Within PET-OMat-S (machine-learned potential), TiTaCo2 intermetallic (P4/mmm) is found to have a frequency of the lowest Γ-point optical mode (negative values denote imaginary frequencies) of 110.8 cm^-1.